When ordered Ba$_{0.875}$Ca$_{0.125}$O (space group P$\bar{6}$m2, No. 187) is calculated with DFT (PBEsol) (remark: doubtful: the cell and its end members may not have kept one structure), the ΔH$_{mix}$ relative to BaO (P63/mmc) and CaO (P63/mmc) is 41.58 meV per atom.